Calculated properties

When CsCl2 (C2/m) is calculated with r2SCAN, the density is 2.859 g/cm³, the mean distance to the closest neighbouring atom is 2.793 angstrom, the lattice parameter a is 6.754 angstrom, the cell parameter along the b axis is 6.754 angstrom, the unit-cell edge length c is 10.90 angstrom and the angle between the a and c axes of the conventional cell is 107.8 degrees.
We ran PBEsol on CdMgS2 (R3m) (remark: without LO-TO splitting) and found that its top zone-centre optical mode is 368 cm^-1.